crystal, space group, functional, volume per atom [A^3/atom]
AlDyO3, "Pnma, no. 62", r²SCAN+rVV10, 10.1
InP2Tl, "I-42d, no. 122", r²SCAN+rVV10, 26.4
Mo2Ru5Zn3, "Cmcm, no. 63", r2SCAN meta-GGA, 14.0
AsCuSr3Te2, "P63/mmc, no. 194", r²SCAN+rVV10, 29.9
RbScTe2, "R-3m, no. 166", r²SCANh, 34.3
HfN2Sr, "P63/mmc, no. 194", r2SCAN meta-GGA, 14.2
Hf2B2O7, P-1, r2SCAN meta-GGA, 9.1
ordered Cs1.5K0.5AuBr, "P4/mmm, no. 123", r²SCAN+rVV10, 35.7